Simulation summary

Au$_2$NiGa [P4/mmm] / r²SCAN (remark: without LO-TO splitting) / highest-frequency Γ mode without LO–TO splitting 194 cm⁻¹